{"compound": "cubic Rh3V", "space_group": "Pm-3m", "system": "Mo substitutional on vanadium (Mo_V), substitution level 1/8", "method": "r2SCAN+SOC", "electronic DOS in a window of about ±0.4 eV centered on the Fermi energy [states/eV per atom]": 0.687}
{"compound": "cubic GaZnCoRh", "space_group": "F-43m", "method": "AM05", "electronic DOS in a window of about ±0.4 eV centered on the Fermi energy [states/eV per atom]": 0.638}